Y3Co6Ga2 in Im-3m by PBE -> largest atomic spin magnetic moment 0.930 μB